Calculated properties

C₅H₁₂N₂S (P2₁/c, #14), at p = 2 GPa
functional: HSEsol
remark: doubtful: the result may have an error that comes from the set-up or the analysis
conduction-band effective mass: 3.67 m_e

ordered In₀.₅Al₀.₅Cl₃ (C2, #5)
functional: r2SCAN+rVV10
conduction-band effective mass: 0.85 m_e

Cs2TlCl3 (Immm)
functional: mTASK
remark: doubtful
conduction-band effective mass: 0.88 m_e

Cd₂Hg₃ZnS₆ (P3m1, #156)
functional: HSE06 hybrid DFT
conduction-band effective mass: 0.12 m_e

NaTaO₃ (Pm3̄m, #221), lattice parameters set to NaUO₃ values
functional: PBEsol+SOC
conduction-band effective mass: 0.43 m_e

CaTl₂Se₂O₈ (R3̄m, #166), lattice parameters set to SrTl₂Se₂O₈ values
functional: vdW-DF-cx
conduction-band effective mass: 0.93 m_e

BeNaAgSiSe4 (C2)
functional: SOGGA
conduction-band effective mass: 0.18 m_e

MgSn₂Se₃ (C2/c, #15)
functional: r2SCAN meta-GGA
remark: doubtful
conduction-band effective mass: 0.20 m_e

Mg₂PN₃ (Cmc2₁, #36), (100)-plane biaxial strain: +2.4%
functional: mBEEF
conduction-band effective mass: 0.39 m_e

ScNbO₄ (Cmmm, #65)
functional: DFT (PBEsol)
conduction-band effective mass: 0.82 m_e

MgAg2SiTe4 (I-42m), -0.5% uniaxial strain along [110]
functional: DFT-LDA
conduction-band effective mass: 0.09 m_e

α-PbO2-type SnO2 (Pbcn), -1.5% biaxial strain in the (100) plane
functional: DFT (PBEsol)
conduction-band effective mass: 0.18 m_e
experimental value: unstrained SnO2 (P42/mnm): electron mass 0.3 m_e (density-of-states)